Simulation summary

formula, case, theory, remark, d(O–H) [Å], d(O–Si) [Å], substrate–adsorbate bond distance d(O–Hf) [Å]
α-cristobalite SiO₂ (101) with silanol number αOH = 4.9 nm⁻² (single silanols), "surface O atom (bonded to H and Si, and to Hf of the adsorbate; 0.1 Å below the adsorbate-free surface's top heavy atom) beside the adsorbed product of the step O-Hf(NEtMe)3* + H → O-Hf(NEtMe)2* + HNEtMe (earlier: Hf(NEtMe)4 binds at O-H and loses NEtMe as HNEtMe), surface coverage 0.61 nm⁻²", r2SCAN+rVV10, the product may have lower forms, 0.97, 1.67, 2.33